O₂ surface species on a Ni₂Al₃(101̄1) slab with aluminum termination was studied in detailed balance with unit sticking on optB88-vdW//rev-vdW-DF2 (remark: the same calculation in rev-vdW-DF2 missed its lab check on binding energies; some starts fell apart, so it may be short-lived), where its lg(k_des/s⁻¹) at T = 200 °C equals -26.9, its lg(k_des/s⁻¹) at T = 300 °C equals -19.3 and its lg(k_des/s⁻¹) at T = 400 °C equals -14.1.

Al(N(CH3)2)2(acac) adsorbed on Al-terminated NiAl(100) (acac: acetylacetonate) was studied in detailed balance with unit sticking on RPBE//rev-vdW-DF2 (remark: the same calculation in rev-vdW-DF2 missed its lab check on binding energies), where its lg(k_des/s⁻¹) at T = 200 °C equals 5.1, its lg(k_des/s⁻¹) at T = 300 °C equals 8.0 and its lg(k_des/s⁻¹) at T = 400 °C equals 10.0.